Computed values

rVV10 predicts that Zr2S3Se [Fmm2] has an enthalpy of formation of -1.27 eV per atom.